First-principles data

PBEsol on r²SCAN geometries predicts that the model's 5 Hf atoms bonded to seven O and one N in the amorphous HfO2 in a stack of amorphous HfO2 between TiN(001) electrodes with 5.2 more O per nm² (remark: atoms' shifts narrowly missed their lab check; one small model of the interface; the stack has a lower, rebuilt form; the shift's zero is unsure by a few tenths of an eV; the frozen core made Hf's shifts 21% too large in test molecules) has a mean initial-state ΔEB(Hf 4f) relative to the mean EB at 3–5.5 Å from the metal in amorphous HfO2 of 0.15 eV, a minimum Hf 4f initial-state CLS with respect to the average line position 3–5.5 Å from the metal in a-HfO2 of -0.08 eV and a highest hafnium 4f core-level binding-energy shift (initial state) from the average over the amorphous HfO2 region 3 to 5.5 Å from the metal of 0.43 eV.
PBEsol on r²SCAN geometries gives the model's 5 Hf atoms bonded to five O and one Al in the amorphous HfO2 in a stack of amorphous HfO2 capacitor with Ti3AlC(001) electrodes (remark: atoms' shifts narrowly missed their lab check; one small model of the interface; the stack's own moments are left out; the shift's zero is unsure by a few tenths of an eV; the frozen core made Hf's shifts 21% too large in test molecules) a mean initial-state ΔEB(Hf 4f) relative to the mean EB at 3–5.5 Å from the metal in amorphous HfO2 of -0.37 eV, a minimum Hf 4f initial-state CLS with respect to the average line position 3–5.5 Å from the metal in a-HfO2 of -0.81 eV and a highest hafnium 4f core-level binding-energy shift (initial state) from the average over the amorphous HfO2 region 3 to 5.5 Å from the metal of 0.18 eV.